With HSE06, we obtain for fluorine on the oxygen site adjacent to yttrium on the germanium site in α-quartz GeO₂ (P3₁21, #152) (charge +1, spin 1/2, about C1 symmetry, nucleus: Ge with 4 O at 1.73 to 1.74 Å, 4.41 Å from the atom with the most spin) a germanium-73 quadrupole coupling constant (QCC) of 7.19 MHz, a η_Q of 0.88 and a site spin magnetisation (Voronoi-cell integration) of 0.000 electrons.